{"formula": "C₄H₄O₂", "sg": "P1̄, triclinic", "case": "under 1 GPa pressure", "xc": "DFT-LDA", "remark": "doubtful", "electron effective mass m* [m0]": 2.98}
{"formula": "CdAs₂", "sg": "I4₁22, tetragonal", "case": "biaxial ε_∥ = -1.6%, (100) plane", "xc": "GGA-PBEsol", "remark": "doubtful: the gap is so narrow that the bands may be inverted", "electron effective mass m* [m0]": 0.09, "lab value": "unstrained CdAs2 (I4122): electron mass 0.2 m_e"}